DFT results

Th$_{6}$Mn$_{23}$ (Fm$\bar{3}$m)
functional: r²SCAN
Fermi-level density of states g(E$_{F}$) in the presence of SOC: 0.57 per eV per atom

Pt$_{7}$Ga$_{2}$Sn (I4/mmm)
functional: r²SCAN
Fermi-level density of states g(E$_{F}$) in the presence of SOC: 0.27 per eV per atom

FeSbAs (P2$_{1}$/c)
functional: r²SCAN
Fermi-level density of states g(E$_{F}$) in the presence of SOC: 0.16 per eV per atom

Hf$_{6}$Ni$_{16}$Si$_{7}$ (Fm$\bar{3}$m)
functional: r²SCAN
Fermi-level density of states g(E$_{F}$) in the presence of SOC: 0.50 per eV per atom
atomisation energy per atom including spin-orbit effects: 5.68 eV/atom